An O atom (bonded to 2 In, 1 Ga and 1 Zn; 3.43 Å from the defect) at an O vacancy holding two H (charge +2; as one H on metal and a hydroxyl; the missing O was bonded to 4 In; nearest metals In at 2.1 Å, In at 2.3 Å, In at 2.3 Å, In at 2.6 Å and Ga at 3.5 Å) in amorphous phase of In-Ga-Zn-O with 3:1:2 cation stoichiometry was studied in r2SCAN meta-GGA (remark: not checked against measurements; a learned potential made the glass; without the cell's charged background, about 0.2 eV higher per unit of positive charge; with the core hole its sign may differ), where its initial-state contribution to the O 1s binding energy shift from the average over O atoms in the defect-free film equals 0.68 eV and its initial-state O 1s core-level binding energy shift relative to the same atom in the defect-free structure equals 0.01 eV.

Within r2SCAN meta-GGA, an O atom (bonded to 3 In and 1 Zn; 2.90 Å from the defect) at an O vacancy with one H 4.0 Å away (charge -1; as H on metal; the missing O was bonded to 2 In and 2 Zn; the metals nearest to the vacant site are Ga at 1.6 Å, In at 1.6 Å, Zn at 2.1 Å, Ga at 3.2 Å and Zn at 3.4 Å) in amorphous phase of In-Ga-Zn-O with 3:1:1 cation stoichiometry (remark: not checked against measurements; a learned potential made the glass; it may ionize in a larger cell; metals trap two of the electrons, and in HSE06 such forms are almost never as stable as charge +1; without the cell's charged background, about 0.2 eV higher per unit of positive charge; with the core hole its sign may differ) is found to have an initial-state contribution to the O 1s binding energy shift from the average over O atoms in the defect-free film of -0.39 eV and an initial-state O 1s core-level binding energy shift relative to the same atom in the defect-free structure of -0.20 eV.

An O atom (bonded to 3 In and 1 Zn; 2.63 Å from the defect) at an O vacancy holding two H (charge 0; as two H on metals; the missing O was bonded to 3 In and 1 Ga; nearest metals Ga at 1.8 Å, In at 2.3 Å, In at 2.4 Å, In at 2.5 Å and In at 3.6 Å) in amorphous phase of In-Ga-Zn-O with 10:1:1 cation stoichiometry was studied in r2SCAN meta-GGA (remark: not checked against measurements; a learned potential made the glass; includes a lasting rearrangement of the glass; with the core hole its sign may differ), where its initial-state contribution to the O 1s binding energy shift from the average over O atoms in the defect-free film equals 0.71 eV and its initial-state O 1s core-level binding energy shift relative to the same atom in the defect-free structure equals -0.07 eV.

An O atom (of a hydroxyl; neighbours Ga at 1.81 Å (which has 4 O), Ga at 1.90 Å (4 O); H at 1.016 Å; 1.02 Å from the defect) at interstitial H (charge -1; as a hydroxyl; nearest metals Ga at 2.4 Å, Ga at 2.6 Å, Ga at 2.6 Å, In at 2.7 Å and In at 3.4 Å) in amorphous In-Ga-O with In:Ga = 1:1 was studied in r2SCAN meta-GGA (remark: not checked against measurements; a learned potential made the glass; metals trap two of the electrons, and in HSE06 such forms are almost never as stable as charge +1; without the cell's charged background, about 0.2 eV higher per unit of positive charge; with the core hole its sign may differ), where its initial-state contribution to the O 1s binding energy shift from the average over O atoms in the defect-free film equals 1.05 eV and its initial-state O 1s core-level binding energy shift relative to the same atom in the defect-free structure equals 0.60 eV.

Within r2SCAN meta-GGA, an O atom (bonded to 1 In, 1 Ga and 2 Zn; 2.30 Å from the defect) at interstitial H (charge -1; as a hydroxyl; nearest metals Zn at 2.4 Å, Zn at 2.4 Å, Zn at 2.4 Å, Ga at 2.6 Å and In at 2.7 Å) in amorphous In-Ga-Zn oxide (In:Ga:Zn = 5:1:6) (remark: not checked against measurements; a learned potential made the glass; it may ionize in a larger cell; metals trap two of the electrons, and in HSE06 such forms are almost never as stable as charge +1; includes a lasting rearrangement of the glass; without the cell's charged background, about 0.2 eV higher per unit of positive charge; with the core hole its sign may differ) is found to have an initial-state contribution to the O 1s binding energy shift from the average over O atoms in the defect-free film of -0.65 eV and an initial-state O 1s core-level binding energy shift relative to the same atom in the defect-free structure of -0.52 eV.

An O atom (bonded to 1 In and 2 Ga; 3.28 Å from the defect) at an O vacancy holding two H (charge +2; as one H on metal and a hydroxyl; the missing O was bonded to 1 In and 2 Ga; nearest metals Ga at 1.9 Å, In at 1.9 Å, Ga at 3.1 Å, Ga at 3.2 Å and Ga at 3.6 Å) in amorphous phase of In-Ga-Zn-O with 2:3:1 cation stoichiometry was studied in r2SCAN meta-GGA (remark: not checked against measurements; a learned potential made the glass; includes a lasting rearrangement of the glass; without the cell's charged background, about 0.2 eV higher per unit of positive charge; with the core hole its sign may differ), where its initial-state contribution to the O 1s binding energy shift from the average over O atoms in the defect-free film equals 0.53 eV and its initial-state O 1s core-level binding energy shift relative to the same atom in the defect-free structure equals 0.19 eV.

An O atom (bonded to 1 In, 1 Ga and 2 Zn; 2.87 Å from the defect) at an O vacancy holding two H (charge 0; as two H on metals; the missing O was bonded to 3 In and 1 Zn; nearest metals In at 2.0 Å, Zn at 2.3 Å, In at 2.5 Å, In at 2.5 Å and Zn at 2.6 Å) in amorphous In-Ga-Zn oxide (In:Ga:Zn = 2:1:3) was studied in r2SCAN meta-GGA (remark: not checked against measurements; a learned potential made the glass; with the core hole its sign may differ), where its initial-state contribution to the O 1s binding energy shift from the average over O atoms in the defect-free film equals 0.74 eV and its initial-state O 1s core-level binding energy shift relative to the same atom in the defect-free structure equals 0.01 eV.

An O atom (bonded to 2 In and 2 Zn; 2.83 Å from the defect) at an O vacancy (charge 0; the missing O was bonded to 2 In and 1 Zn; nearest metals Zn at 1.2 Å, In at 1.9 Å, In at 2.1 Å, Zn at 3.2 Å and Zn at 3.4 Å) in amorphous In-Zn-O with In:Zn = 1:3 was studied in r2SCAN meta-GGA (remark: not checked against measurements; a learned potential made the glass; with the core hole its sign may differ), where its initial-state contribution to the O 1s binding energy shift from the average over O atoms in the defect-free film equals 0.40 eV and its initial-state O 1s core-level binding energy shift relative to the same atom in the defect-free structure equals 0.10 eV.